Calculated properties

At the r2SCAN level, lanthanum tantalate (P2/c, monoclinic) shows an energy above hull (E_hull) of 0.0 meV per atom, a cohesive energy of 7.39 eV/atom, a theoretical density of 7.69 g/cm^3 and a formation energy per atom including spin-orbit coupling of -3.516 eV/atom.

According to r2SCAN, CdZn3Te4 (P-43m, cubic) has a fixed-lattice dE_VBM/dT at 300 K of 0.13 meV/K, a zero-point shift ΔE_VBM without lattice expansion of 21 meV and a VBM renormalization at 300 K without thermal expansion of 51 meV.

At the r2SCAN level, LaTiGe3 (P63/mmc, hexagonal) shows a linear strain along a (%) per 1% increase in volume of 0.29 and a % change in c per 1% change in cell volume of 0.42.

According to r2SCAN+U, Mg3CoO4 (Cmmm, orthorhombic) (evaluated at temperature T = 600 K) has a κ_L along a in a single 100 nm grain of 8.5 W/m·K, a b-axis κ_ph within one 100 nm crystallite of 7.5 W/m·K and an intragranular κ_lat along the c axis (grain size 100 nm) of 9.4 W/m·K.